Simulation summary

formula & space group & system & functional & remark & result \\
\hline
AgNi₂VS₄ & P-42m & [110] axis strained uniaxially by +1.2% & PBEsol+DMFT & - & largest persistent d-electron local moment in the paramagnet 0.457 μ_B; largest instantaneous d-shell moment m_inst 1.765 μ_B; quasiparticle mass renormalization 1.974 \\
IrPt₃Sn₈ & Pm-3m & - & LDA & doubtful & electronic density of states near the Fermi level (within about 0.4 eV) 0.399 states/eV per atom \\
Ga2AlN2As & P3m1 & - & PBEsol & - & B0 113 GPa \\
NbW₄Mo & C2/m & [010] axis strained uniaxially by -1.5% & HSE06 & - & calculated band gap Eg 0.00 eV \\